crystal	functional	electron barrier [eV]
Rh (111)/InTaO4 (010) (wolframite structure) interface	r²SCAN+rVV10 with HSE06 band edges	2.05